Simulation summary

## ordered LiTa₀.₅Nb₀.₅O₃ in C2
revPBE results
remark: doubtful: the cell and its end members may not have kept one structure
ΔE_mix vs. C2/m LiNbO₃ and C2/m LiTaO₃: 0.586 meV/atom